Calculated properties

Calculations on Ni₄MnCu₃ (I4/mmm, no. 139) with PW91 (remark: doubtful) yield a density of states within about 0.4 eV of the Fermi level of 0.901 states/eV per atom and a spin polarisation near the Fermi level of -15.31 %.